DFT results

## C8H24AsInSi2 (space group P-1)
r2SCAN+rVV10 results
As quadrupolar coupling constant C_Q (absolute value): 39.1 MHz
maximum arsenic nuclear quadrupole resonance (NQR) frequency: 22.4 MHz

## Ba2MgZrS5 (space group Cmc21)
r2SCAN+rVV10 results
Zr quadrupolar coupling constant C_Q (absolute value): 34.7 MHz
maximum zirconium nuclear quadrupole resonance (NQR) frequency: 9.88 MHz